Calculated properties

[DD-r2SCAN] diamond cubic silicon, complex of substitutional gold and substitutional boron (Au_{Si}–B_{Si}), total magnetic moment 1 μB for q = +1 and 2 μB for q = 0 (remark: the spin is unsure; such values missed their lab check): full width at half maximum of the emission band at 0 K for electron capture at charge +1 = 0.09 eV, 0 K emission peak width (FWHM) for capture of a VBM hole by the 0 charge state = 0.09 eV
[HISS] 4H-silicon carbide, yttrium-on-silicon substitution (Y_{Si}), Si_k site, net magnetic moment 0 μB when the charge is +1 and 1 μB when it is 0 (remark: the spin is unsure; may be a broken-symmetry spin state; such values missed their lab check): full width at half maximum of the emission band at 0 K for electron capture at charge +1 = 0.38 eV
[HISS] cubic gallium arsenide, complex of a tin-on-gallium substitution and a gallium vacancy (Sn_{Ga}–V_{Ga}), total magnetic moment 1 μB for q = -1 and 0 μB for q = -2 (remark: such values missed their lab check): full width at half maximum of the emission band at 0 K for electron capture at charge -1 = 0.18 eV, 0 K emission peak width (FWHM) for capture of a VBM hole by the -2 charge state = 0.10 eV
[DD-r2SCAN] wurtzite gallium nitride, complex of an iron-on-gallium substitution and a zinc-on-gallium substitution (Fe_{Ga}–Zn_{Ga}), spin-polarized, total moment 4 μB at charge state 0 and 5 μB at charge state -1, not the lowest-energy structure but a metastable one at charge state 0 (remark: such values missed their lab check): full width at half maximum of the emission band at 0 K for electron capture at charge 0 = 0.39 eV, 0 K emission peak width (FWHM) for capture of a VBM hole by the -1 charge state = 0.32 eV
[HSE06] zincblende indium phosphide, indium-on-phosphorus antisite (In_{P}), total magnetic moment 2 μB for q = 0 and 1 μB for q = -1 (remark: such values missed their lab check): 0 K emission peak width (FWHM) for capture of a VBM hole by the -1 charge state = 0.15 eV
[r2SCAN] carbon (C) (Fd-3m), interstitial nitrogen atom (N_{i}), total magnetic moment 0 μB for q = +1 and 1 μB for q = 0 (remark: such values missed their lab check): full width at half maximum of the emission band at 0 K for electron capture at charge +1 = 0.29 eV
[DD-r2SCAN] 2H-aluminum nitride, phosphorus-on-nitrogen substitution (P_{N}), total magnetic moment 1 μB for q = +1 and 0 μB for q = 0 (remark: such values missed their lab check): full width at half maximum of the emission band at 0 K for electron capture at charge +1 = 0.57 eV, 0 K emission peak width (FWHM) for capture of a VBM hole by the 0 charge state = 0.49 eV
[HSE06] quartz (silica) (P3221), complex of a carbon-on-oxygen substitution and an oxygen vacancy (C_{O}–V_{O}), total magnetic moment 1 μB for q = +1 and 2 μB for q = 0 (remark: the spin is unsure; a lower electronic state was found; such values missed their lab check): 0 K emission peak width (FWHM) for capture of a VBM hole by the 0 charge state = 0.74 eV
[HSE06] baddeleyite (zirconium dioxide), iridium-on-zirconium substitution (Ir_{Zr}), total magnetic moment 0 μB for q = -1 and 1 μB for q = -2 (remark: a lower electronic state was found; one charge is never the lowest (negative U); one vibration describes it poorly; the host also self-traps holes; such values missed their lab check): 0 K emission peak width (FWHM) for capture of a VBM hole by the -2 charge state = 0.38 eV
[DD-r2SCAN] alpha-aluminum oxide, carbon-on-oxygen substitution (C_{O}), total magnetic moment 1 μB for q = +3 and 0 μB for q = +2 (remark: it has rearranged away from the named sites; such values missed their lab check): full width at half maximum of the emission band at 0 K for electron capture at charge +3 = 0.88 eV, 0 K emission peak width (FWHM) for capture of a VBM hole by the +2 charge state = 0.88 eV
[DD-r2SCAN] monoclinic gallium(III) oxide, complex of a hafnium-on-gallium substitution and a gallium vacancy (Hf_{Ga}–V_{Ga}), first Ga site 4-coordinate by O, mean 1.84 Å, second Ga site 4-coordinate by O, mean 1.84 Å, spin-only moments 1 μB (charge -1) and 0 μB (charge -2), charge -1 in a higher-lying local minimum (remark: it has rearranged away from the named sites; one charge is never the lowest (negative U); the host also self-traps holes; such values missed their lab check): 0 K emission peak width (FWHM) for capture of a VBM hole by the -2 charge state = 0.56 eV
[DD-r2SCAN] HfZrO4 (Pc), Sb on Hf's site, net spin 1 μB at charge 0 and 0 μB at charge -1 (remark: one charge is never the lowest (negative U); such values missed their lab check): full width at half maximum of the emission band at 0 K for electron capture at charge 0 = 0.59 eV
[DD-r2SCAN] monoclinic HfO2 (P21/c), vacancy of O next to a vacancy of O, on the O site with 4 Hf neighbours at a mean 2.20 Å and the O site with 3 Hf neighbours at a mean 2.08 Å, net spin 0 μB at charge +2 and 1 μB at charge +1, in a metastable form at charge +2 (remark: the pair isn't bound at some charges; the host also self-traps holes; such values missed their lab check): 0 K emission peak width (FWHM) for capture of a VBM hole by the +1 charge state = 0.45 eV
[DD-r2SCAN] IGZO (InGaZnO4) (P2/m), complex of a lithium-on-zinc substitution and a nitrogen-on-oxygen substitution (Li_{Zn}–N_{O}), ordered-cation cell, O site, neighbours 2 Ga + 2 Zn, d_avg = 2.03 Å, M = 0 μB (q = 0), M = 1 μB (q = -1), metastable at q = 0 (remark: one charge is never the lowest (negative U); a lower electronic state was found; such values missed their lab check): full width at half maximum of the emission band at 0 K for electron capture at charge 0 = 0.48 eV
[HSE06] cubic boron arsenide (F-43m), interstitial hydrogen atom (H_{i}), spin-polarized, total moment 1 μB at charge state 0 and 0 μB at charge state -1, not the lowest-energy structure but a metastable one at charge state -1 (remark: such values missed their lab check): full width at half maximum of the emission band at 0 K for electron capture at charge 0 = 0.12 eV, 0 K emission peak width (FWHM) for capture of a VBM hole by the -1 charge state = 0.16 eV
[DD-r2SCAN] cubic yttria (Ia-3), titanium-on-yttrium substitution (Ti_{Y}), 6-fold O-coordinated Y site, mean distance 2.28 Å, total magnetic moment 0 μB for q = +1 and 1 μB for q = 0 (remark: such values missed their lab check): full width at half maximum of the emission band at 0 K for electron capture at charge +1 = 0.68 eV